Calculated properties

Calculations on YWO₄ (Cmmm) with r2SCAN+U yield a largest atomic moment of 0.44 μB, a magnetisation of 0.00 T and a lead of parallel spins over the best other order of -1 meV per magnetic atom.
Calculations on FeSb₂O(O₃)F₁₁ (P1) with r2SCAN+U+rVV10 yield a largest atomic moment of 3.82 μB, a magnetisation of 0.00 T and a lead of parallel spins over the best other order of -4 meV per magnetic atom.
With r2SCAN meta-GGA, we obtain for CrTiNbO₆ (P312) a largest atomic moment of 2.32 μB, a magnetisation of 0.00 T and a lead of parallel spins over the best other order of -3 meV per magnetic atom.
With r2SCAN+rVV10, we obtain for Hg₂Ta₃Se₆ (Pc) (remark: the magnetic order is undecided) a largest atomic moment of 0.34 μB, a magnetisation of 0.09 T, a size of the spin polarisation at Fermi level of 42 % and a lead of parallel spins over the best other order of 2 meV per magnetic atom.
With r2SCAN meta-GGA, we obtain for NiNbVO6 (C2/m) a largest atomic moment of 1.61 μB, a magnetisation of 0.00 T and a lead of parallel spins over the best other order of -9 meV per magnetic atom.
With HSE06+D3, we obtain for MnHfSi₂Se₆ (R3) a largest atomic moment of 4.50 μB, a magnetisation of 0.00 T and a lead of parallel spins over the best other order of -3 meV per magnetic atom.
With r2SCAN+U, we obtain for FeB4O7 (Cmcm) a largest atomic moment of 3.45 μB, a magnetisation of 0.00 T and a lead of parallel spins over the best other order of -3 meV per magnetic atom.
Calculations on Li₅Mn₄Ga₅CrTe₁₅ (Cm) with r2SCAN meta-GGA (remark: the magnetic order is undecided) yield a largest atomic moment of 4.36 μB, a magnetisation of 0.05 T and a lead of parallel spins over the best other order of -38 meV per magnetic atom.
With r2SCAN meta-GGA, we obtain for antiperovskite manganese nickel nitride a largest atomic moment of 3.08 μB, a magnetisation of 0.00 T, a size of the spin polarisation at Fermi level of 0.00 % and a lead of parallel spins over the best other order of -42 meV per magnetic atom.
With r2SCAN+U, we obtain for Ca₄CrIrV₂O₁₂ (P1̄) a largest atomic moment of 2.32 μB, a magnetisation of 0.00 T and a lead of parallel spins over the best other order of -13 meV per magnetic atom.
Calculations on VFe₂Co (F4̄3m) with r2SCAN meta-GGA yield a largest atomic moment of 2.97 μB, a magnetisation of 1.42 T, a size of the spin polarisation at Fermi level of 56 % and a lead of parallel spins over the best other order of 113 meV per magnetic atom.
With r2SCAN meta-GGA, we obtain for Fe8Al (I4/mmm) a largest atomic moment of 2.77 μB, a magnetisation of 2.24 T, a size of the spin polarisation at Fermi level of 47 % and a lead of parallel spins over the best other order of 218 meV per magnetic atom.
Calculations on Co₄InGe₃ (R3) with r2SCAN meta-GGA yield a largest atomic moment of 0.90 μB, a magnetisation of 0.33 T, a size of the spin polarisation at Fermi level of 100 % and a lead of parallel spins over the best other order of 17 meV per magnetic atom.
With r2SCAN+U, we obtain for WBO₄ (I4₁/a) a largest atomic moment of 0.53 μB, a magnetisation of 0.00 T and a lead of parallel spins over the best other order of -7 meV per magnetic atom.
With r2SCAN+rVV10, we obtain for BaPr₅P₄ (R3̄m) (remark: 4f moments left out) a largest atomic moment of 0.21 μB, a magnetisation of 0.00 T, a size of the spin polarisation at Fermi level of 0.00 % and a lead of parallel spins over the best other order of -10 meV per magnetic atom.
Calculations on Li₂Ni₃SiO₆ (C2/m) with r2SCAN meta-GGA yield a largest atomic moment of 1.60 μB, a magnetisation of 0.00 T and a lead of parallel spins over the best other order of -64.8 meV per magnetic atom.